a-In–Ga–Zn–O with cation ratio In:Ga:Zn = 1:3:6, O atom (neighbours Ga at 1.87 Å (which has 4 O), Ga at 1.88 Å (4 O), Zn at 2.00 Å (4 O); 3.69 Å from the defect) at interstitial H (charge -1; as H on metal; nearest metals Zn at 1.7 Å, Ga at 1.9 Å, Ga at 2.8 Å, In at 2.8 Å and Zn at 2.9 Å)
functional: r2SCAN ΔSCF
remark: not checked against measurements; a learned potential made the glass; usually not the lowest form at this charge; without the cell's charged background, about 0.2 eV higher per unit of positive charge
core-electron binding energy shift ΔCEBE of O 1s from the O mean in the defect-free film: -0.17 eV

amorphous InGaZnO4 (cooled at 270 K/ps), O atom (neighbours Ga at 1.91 Å (which has 5 O), Ga at 1.91 Å (5 O), In at 2.20 Å (5 O); 3.59 Å from the defect) at an O vacancy with one H 3.6 Å away (charge -1; as H on metal; the missing O was bonded to 2 In and 1 Ga; the metals nearest to the vacant site are Zn at 1.5 Å, In at 1.9 Å, Zn at 2.1 Å, Zn at 2.6 Å and Ga at 3.0 Å)
functional: LAK ΔSCF on r2SCAN geometries
remark: not checked against measurements; a learned potential made the glass; metals trap two of the electrons, and in HSE06 such forms are almost never as stable as charge +1; includes a lasting rearrangement of the glass; without the cell's charged background, about 0.2 eV higher per unit of positive charge
core-electron binding energy shift ΔCEBE of O 1s from the O mean in the defect-free film: -0.22 eV

A-type La2O3, nearest-neighbor Hf_La–Al_La pair, charge -1, atom: O with 1 Al at 1.77 Å, 1 Hf at 2.34 Å and 2 La at 2.48 to 2.49 Å, 1.8 Å from the defect
functional: HSE06 ΔSCF on r2SCAN geometries
remark: such values missed their lab check
O 1s BE shift referenced to the same crystallographic site in the pristine host: 0.48 eV
ΔE_B(O 1s) relative to the perfect-crystal O site average: 0.61 eV

Al2O3/cation-terminated In0.5Ga0.5As(001), O atom (bonded to 2 Al at 1.74 Å and 1 In at 2.17 Å; 3.9 Å from the defect's centre; 1.3 Å into the amorphous Al2O3 from the interface) at a Ga dangling bond (backed by two As and one O) with added Cl (charge 0; 0.1 Å into the In0.5Ga0.5As from the interface) in a stack
functional: PBEsol ΔSCF on HSE06 geometries
remark: atoms' shifts narrowly missed their lab check; one small model of the interface; the alloy is an ordered stand-in
O 1s binding energy shift with respect to the same atom without the defect: -0.15 eV
initial-state contribution to the O 1s core-level shift relative to the same atom without the defect: -0.19 eV
final-state contribution to the O 1s core-level shift relative to the same atom without the defect: 0.04 eV

α-cristobalite SiO2(101) with 4.9 Q³ silanols/nm², O atom (in a molecule with no bond to the surface; bonded to H and C; accepting an H bond from O, donating an H bond to O; one of 2 alike) of intact adsorbed ethylene glycol, 0.61 nm⁻² coverage
functional: r2SCAN ΔSCF on r2SCAN+rVV10 geometries
remark: not checked against measurements
core-level O 1s binding-energy shift (relative to O bonded to H and C in gaseous glycol, a mean over 2 such atoms): 0.13 eV
initial-state part of the O 1s shift (relative to O bonded to H and C in gaseous glycol, a mean over 2 such atoms): 1.15 eV
final-state (screening) part of the O 1s shift (relative to O bonded to H and C in gaseous glycol, a mean over 2 such atoms): -1.02 eV

monoclinic HfO2(001) on amorphous SiO2, O atom (bonded to 2 Si at 1.70 to 1.71 Å and 1 Hf at 2.43 Å; 1.6 Å from the defect's centre; 0.5 Å into the amorphous SiO2 from the interface) at an O vacancy (charge +2; 0.6 Å into the amorphous SiO2 from the interface) in a stack
functional: r2SCAN ΔSCF on HSE06 geometries
remark: atoms' shifts narrowly missed their lab check; one small model of the interface; atoms move off their sites; includes this model's interface dipole
shift in the oxygen 1s binding energy from its average in the interior of the monoclinic HfO2 in the structure without the defect: 3.21 eV

amorphous In-Zn mixed oxide with a molar In-to-Zn ratio of 1:2, O atom (neighbours Zn at 1.90 Å (which has 5 O), Zn at 1.99 Å (5 O), In at 2.12 Å (6 O), In at 2.27 Å (5 O)), defect-free quenched configuration #7
functional: HSE06 ΔSCF on r2SCAN geometries
remark: not checked against measurements; a learned potential made the glass
core-electron binding energy shift ΔCEBE of O 1s from the O mean in the defect-free film: 0.01 eV

monoclinic HfO2 (P21/c), nearest-neighbor Zr_Hf–Ba_Hf pair, charge -2, atom: O with 1 Zr at 1.93 Å, 1 Hf at 2.05 Å and 1 Ba at 2.40 Å, 1.9 Å from the defect
functional: r2SCAN ΔSCF
remark: such values missed their lab check
O 1s BE shift referenced to the same crystallographic site in the pristine host: -1.04 eV
ΔE_B(O 1s) relative to the perfect-crystal O site average: -1.28 eV
O 1s BE shift due to initial-state effects, relative to the same lattice site in the pristine bulk: -0.94 eV
screening contribution to the O 1s binding-energy shift with respect to the corresponding site in the pristine crystal: -0.10 eV